formula	case	method	remark	result
GaAs(110) (clean surface)	surface Ga atom (bonded to 3 As, and to C of the adsorbate; 0.1 Å below the adsorbate-free surface's top heavy atom) beside the adsorbed product of the step AlMe3 → AlMe2* + Me*, areal coverage of 0.74 per square nanometer	r2SCAN ΔSCF on r2SCAN+rVV10 geometries	its lab check passed, but had no case like this; the product may have lower forms	core-level Ga 2p3/2 binding-energy shift (relative to the substrate's own line) -0.34 eV; initial-state part of the Ga 2p3/2 shift (relative to the substrate's own line) -0.65 eV; final-state (screening) part of the Ga 2p3/2 shift (relative to the substrate's own line) 0.31 eV
GaN(10-10) (clean surface)	surface Ga atom (bonded to 3 N, and to C of the adsorbate; level with the adsorbate-free surface's top heavy atom; one of 2 alike) beside intact adsorbed MgCp2, areal coverage of 1.01 per square nanometer	r2SCAN ΔSCF on r2SCAN+rVV10 geometries	its lab check passed, but had no case like this; partly dissociated, with a bond stretched by over 18%	core-level Ga 2p3/2 binding-energy shift (relative to the substrate's own line) 0.16 eV; initial-state part of the Ga 2p3/2 shift (relative to the substrate's own line) 0.24 eV; final-state (screening) part of the Ga 2p3/2 shift (relative to the substrate's own line) -0.08 eV
hydroxylated β-Ga2O3(010), with 5.8 terminal OH and 5.8 bridging OH per nm²	Ga atom (in CH3Ga; bonded to C, and to 4 O of the surface) of the adsorbed product of the step O-H* + O-GaMe2* → (O)2GaMe* + CH4 (earlier: GaMe3 binds at O-H and loses Me as CH4), coverage 0.73 per nm²	HSE06 ΔSCF on r2SCAN+rVV10 geometries	not checked against measurements; the product may have lower forms	core-level Ga 2p3/2 binding-energy shift (relative to Ga bonded to 3 C in gaseous GaMe3) -0.89 eV
amorphous InGaZnO₄ with a surface OH density of 6.9 nm⁻²	surface Ga atom (bonded to 3 O, and to N of the adsorbate; 1.1 Å below the adsorbate-free surface's top heavy atom) beside the adsorbed product of the step O-H* + O-Hf(NMe2)3* → (O)2Hf(NMe2)2* + HNMe2 (earlier: Hf(NMe2)4 binds at O-H and loses NMe2 as HNMe2), areal coverage of 0.86 per square nanometer	PBEsol ΔSCF on r2SCAN+rVV10 geometries	its lab check passed, but had no case like this; one small patch, and a learned potential made the glass; the surface is metastable, as it has a lower form; the product may have lower forms	core-level Ga 2p3/2 binding-energy shift (relative to the substrate's own line) 0.40 eV